Computed values

| formula | symmetry | case | functional | remark | result |
|---|---|---|---|---|---|
| CdSnAsP | R3m | electrons | HSE06 + SOC | - | Seebeck coefficient (1e+18 cm⁻³ doping, 300 K) -51 μV/K; Seebeck coefficient (1e+19 cm⁻³ doping, 300 K) -129 μV/K; Seebeck coefficient (1e+20 cm⁻³ doping, 300 K) -26 μV/K |
| orthorhombic barium calcium magnesium antimonide (BaCaMgSb2) | Cmc21 | - | DFT (r2SCAN) | signs depend on the cell's orientation | second-order nonlinear coefficient d33 -32.5 pm/V; second-order nonlinear coefficient d31 -12.7 pm/V; second-order nonlinear coefficient d32 -3.77 pm/V |